crystal & symmetry & system & method & remark & magnetization M [μB per atom] \\
\hline
ErIrSi$_3$ & I4mm & +1.6% uniaxial strain along [001] & r²SCAN & - & 0.5 \\
SrCoCuZn & R3m & on the lattice of SrPdCuZn & PBEsol & - & 0.2 \\
Sr2RuAlO6 & Fm-3m & - & rSCAN & not the ground state & 0.3 \\
MnFe$_3$PdNi$_3$ & Imm2 & - & r²SCAN & - & 1.8 \\
vacancy-ordered double perovskite K$_2$OsBr$_6$ & - & - & r²SCAN & - & 0.2 \\
Sr$_3$Mo$_2$Se$_7$ & I4/mmm & - & r²SCAN & - & 0.3 \\
Co3Pt2Pd5 & P4/mmm & - & HSE06 & - & 0.9 \\
Pt4NiCu5 & P4/mmm & - & LAK & - & 0.1 \\
Mn$_3$IrRhSe$_8$ & Cm & at 2 GPa & LDA & not the ground state & 0.6 \\
PbVF6 & R-3 & - & PBEsol & - & 0.1 \\
Eu$_2$O$_2$S & P$\bar{3}$m1 & - & HSE06 & - & 2.4 \\
Gd$_2$CuO$_4$ & I4/mmm & -2.4% uniaxial strain along [100] & HSE06 & - & 2.0 \\